trigonal YGa4ScN6 in P3m1, on the lattice of YGa4AlN6
functional: DD-PBE0
computed band-gap energy: 3.5 eV

CrB-type YGe, -1.2% uniaxial strain along [100]
functional: DFT (r2SCAN)
largest Ge–ligand distance in the first coordination shell: 3.199 angstrom
average lateral strain: 0.380 %

tetragonal Cs2MnF5 in P4/mmm
functional: DFT (r2SCAN)
magnetic moment per atom: 0.0 μ_B/atom

wolframite-type ZnWO4, +1.2% uniaxial strain along [001]
functional: evGW0@r2SCAN
computed band-gap energy: 4.9 eV

tetragonal Ba4MgTe5 in I4/mmm
functional: PET-OMat-S (machine-learned potential)
remark: without LO-TO splitting
highest optical phonon frequency at Γ: 185 cm⁻¹

orthorhombic Sc4Se3SCl4 in Fmm2, +2% biaxial strain in the (001) plane
functional: r2SCAN+D3(BJ)
remark: without LO-TO splitting
highest optical phonon frequency at Γ: 319 cm⁻¹

rhombohedral La2ScInO6 in R-3, on the lattice of La2AlInO6
functional: hybrid DFT (HSE06)
computed direct band gap: 6.478 eV

tetragonal Sc2Se in I4/mmm
functional: HISS
remark: without LO-TO splitting
highest optical phonon frequency at Γ: 329 cm⁻¹

tetragonal VNbO5 in P4/nmm
functional: rVV10
bulk modulus B0: 70 GPa

monoclinic POFCl2 in P2_1/c, at 8 GPa
functional: G0W0+BSE
electron–hole binding energy of the lowest direct excitonic state: 2.228 eV
spectral position of the lowest-energy bright exciton: 7.464 eV
index of refraction n at a wavelength of 589 nm accounting for electron-hole attraction: 1.744

trigonal InGa2Al3As6 in P3m1
functional: HISS
computed direct band gap: 1.715 eV

monoclinic MgCdTeS in Pm
functional: hybrid DFT (HSE06)
remark: without LO-TO splitting
highest optical phonon frequency at Γ: 331 cm⁻¹

trigonal SrZnCdF6 in P312, +1% biaxial strain in the (0001) plane
functional: MN15
computed band-gap energy: 8.2 eV

rhombohedral ZnHfO3 in R-3
functional: hybrid DFT (HSE06)
E_form: -2.8 eV/atom

ZrIrSb in F-43m
functional: MN15-L
conduction-band effective mass: 0.67 m0

rhombohedral Y2NO in R-3m
functional: DFT (r2SCAN)
calculated density: 6.077 g/cm3
⟨dNN⟩: 2.407 angstrom
unit cell dimension a: 3.422 angstrom
c-axis length: 16.80 angstrom
mean Y-site bond distance (CN = 6): 2.422 angstrom